First-principles data

Sr3Al2F12 (strontium aluminum fluoride) (Ia-3d, cubic)
functional: DFT-r2SCAN
energy of formation: -4.03 eV per atom

Cs3Pd6In2Sn4 (P-3m1)
functional: r²SCAN+rVV10
energy of formation: -0.39 eV per atom

Bi3SnTa3WO16 (P-1, triclinic)
functional: DFT-r2SCAN
energy of formation: -2.32 eV per atom

LiAgBeSiS4 (I-4, tetragonal)
functional: DFT-r2SCAN
energy of formation: -0.94 eV per atom

Ta2Nb2InC2 (tantalum niobium indium carbide) (P-3m1, trigonal), without spin polarization
functional: DFT-r2SCAN
energy of formation: -0.60 eV per atom

ordered Mg0.5Zn0.5Co (I4/mmm, tetragonal)
functional: DFT-r2SCAN
energy of formation: 0.10 eV per atom

La6GeTe7 (P2_1, monoclinic)
functional: r²SCAN+rVV10
energy of formation: -1.78 eV per atom

CsTeOF5 (P1, triclinic)
functional: DFT-r2SCAN
energy of formation: -2.27 eV per atom

Ga3Si6N11 (P-62m, hexagonal)
functional: DFT-r2SCAN
energy of formation: -0.92 eV per atom

SrCa2Pb4S7 (strontium calcium lead sulfide) (I4/mmm, tetragonal)
functional: r²SCAN+rVV10
energy of formation: -1.43 eV per atom

Li2Rh2B (lithium rhodium boride) (P4/mbm, tetragonal)
functional: DFT-r2SCAN
energy of formation: -0.32 eV per atom

ReGeSb (P4/nmm, tetragonal)
functional: DFT-PBEsol
energy of formation: 0.26 eV per atom

AlRhBr2Cl4 (P-1, triclinic)
functional: r²SCAN+rVV10
energy of formation: -1.22 eV per atom

Na7GdBe8GaO4(AsO4)7 (C2, monoclinic)
functional: DFT-r2SCAN
energy of formation: -2.16 eV per atom

AgCu3I4 (Pnma)
functional: HSE06+D3
energy of formation: -0.25 eV per atom

MgAl2O4 (Imma)
functional: DFT-HSE06
energy of formation: -3.06 eV per atom
experimental value: MgAl2O4 (spinel, Fd-3m): formation enthalpy -2300.3 kJ/mol, or -3.4059 eV/atom (298 K)